We ran GGA-PBEsol on a (100) film of OsSb2 (about 9 Å thick, with P for the outermost Sb) and found that its average nearest-neighbor distance is 2.421 angstrom, its separation of the outermost nuclei along the surface normal is 7.514 angstrom and its nearest-neighbour distance from a substitution site to the rest of the slab is 2.175 angstrom.
We ran GGA-PBE on the (11-20) surface of CsRbI2 in R-3m (13.5 Å thick) and found that its average nearest-neighbor distance is 3.712 angstrom, its distance between the top and bottom atomic planes of the slab is 10.76 angstrom and its shortest interatomic distance d_min is 3.609 angstrom.
When the (100) surface of orthorhombic SRO (5.5 Å thick) is calculated with GGA-PBEsol, the average nearest-neighbor distance is 2.020 angstrom, the distance between the top and bottom atomic planes of the slab is 4.995 angstrom and the shortest interatomic distance d_min is 1.858 angstrom.
We ran rev-vdW-DF2 on an ultrathin sheet of SnPtSe4 in P2/c (1 layer thick) and found that its average nearest-neighbor distance is 2.555 angstrom, its separation of the outermost nuclei along the surface normal is 3.042 angstrom, its a-axis lattice constant is 6.518 angstrom and its unit-cell parameter b is 7.556 angstrom.